orthorhombic Mg<sub>2</sub>GaPN<sub>4</sub> (space group Pmn2<sub>1</sub>) by AK13 -> electron effective mass m* 0.37 mₑ
cubic BaSrLuBiO<sub>6</sub> (space group F-43m) by OFR2 -> electron effective mass m* 0.29 mₑ
Pd2P4S11O (space group P2) by DFT (PBEsol) -> electron effective mass m* 1.12 mₑ
BaCaSiS4 (space group P21/m) by mTASK -> electron effective mass m* 0.81 mₑ
trigonal YGa<sub>4</sub>AlP<sub>6</sub> (space group P3m1) by DFT (PBEsol) (remark: doubtful) -> electron effective mass m* 0.93 mₑ
monoclinic ordered InTe<sub>0.25</sub>Se<sub>0.5</sub>S<sub>0.25</sub> (space group Cm) by vdW-DF3-opt1 -> electron effective mass m* 0.09 mₑ
rhombohedral NaTlBa<sub>2</sub>Br<sub>6</sub> (space group R3) by r2SCAN-L -> electron effective mass m* 1.20 mₑ
tetragonal KLiZnTe<sub>2</sub> (space group I-4m2) by TASK -> electron effective mass m* 0.27 mₑ
Mg4Te5O3 (space group R3) by r2SCAN meta-GGA -> electron effective mass m* 0.66 mₑ
cubic LiNbIrTl (space group F-43m) by DFT (PBEsol) -> electron effective mass m* 0.36 mₑ
trigonal NaTlS (space group P3m1) by r2SCAN meta-GGA (remark: doubtful) -> electron effective mass m* 0.25 mₑ
cubic Fr<sub>2</sub>NaAlF<sub>6</sub> (space group Fm-3m) by r2SCAN+D4+SOC -> electron effective mass m* 0.41 mₑ
orthorhombic K<sub>2</sub>CuBi (space group Cmcm) by TASK -> electron effective mass m* 0.50 mₑ
KMgSbCl6 (space group P312) by LMBJ (remark: doubtful) -> electron effective mass m* 2.86 mₑ
orthorhombic TlIn<sub>4</sub>I<sub>2</sub>Br<sub>3</sub> (space group Imm2) by DFT-LDA (remark: doubtful) -> electron effective mass m* 0.22 mₑ
rhombohedral ordered Cd<sub>0.75</sub>Zn<sub>0.25</sub>S<sub>0.25</sub>Te<sub>0.75</sub> (space group R3m) by AM05+U -> electron effective mass m* 0.07 mₑ
Cd5S3Te2 (space group Imm2) by DFT (PBEsol) (remark: doubtful: the gap is so narrow that the bands may be inverted) -> electron effective mass m* 0.06 mₑ
Au2AlGaS4 (space group I-4) by EV93 -> electron effective mass m* 0.17 mₑ
trigonal KCu<sub>3</sub>Se<sub>2</sub> (space group P-3m1) by DFT (PBEsol) -> electron effective mass m* 0.36 mₑ
cubic Rb<sub>4</sub>AuCl<sub>3</sub> (space group Pm-3m) by DFT-LDA -> electron effective mass m* 0.61 mₑ
monoclinic LiZrAsO<sub>5</sub> (space group C2/c) by r2SCAN+rVV10 -> electron effective mass m* 0.62 mₑ
orthorhombic SrZn<sub>2</sub>O<sub>3</sub> (space group Immm) by PBEsol+U -> electron effective mass m* 0.27 mₑ
cubic Be<sub>4</sub>Se<sub>3</sub>O (space group P-43m) by r2SCAN meta-GGA -> electron effective mass m* 0.39 mₑ
triclinic Ga<sub>6</sub>AsP<sub>3</sub>Sb<sub>2</sub> (space group P1) by DFT (PBEsol) -> electron effective mass m* 0.05 mₑ
triclinic BeAl<sub>2</sub>TeSe<sub>3</sub> (space group P1) by DFT (PBEsol) -> electron effective mass m* 0.34 mₑ
trigonal KGeO<sub>6</sub>I (space group P312) by r2SCAN+D3(BJ) -> electron effective mass m* 0.63 mₑ
tetragonal LiZn<sub>2</sub>AlS<sub>4</sub> (space group I-42m) by DFT (PBEsol) -> electron effective mass m* 0.24 mₑ
tetragonal BeGeN<sub>2</sub> (space group I-42d) by revTPSS -> electron effective mass m* 0.36 mₑ
cubic zinc hexafluorotitanate (space group Fm-3m) by DFT-LDA (remark: doubtful) -> electron effective mass m* 6.16 mₑ
triclinic ordered Sr<sub>2.5</sub>Ca<sub>1.5</sub>RuN<sub>4</sub> (space group P1) by MS0 (remark: doubtful: the gap is so narrow that the bands may be inverted) -> electron effective mass m* 0.99 mₑ
LaAlCN2O2 (space group P3m1) by DFT (PBEsol) -> electron effective mass m* 1.19 mₑ
trigonal MgCdZnO<sub>3</sub> (space group P3m1) by LDA (VWN) -> electron effective mass m* 0.16 mₑ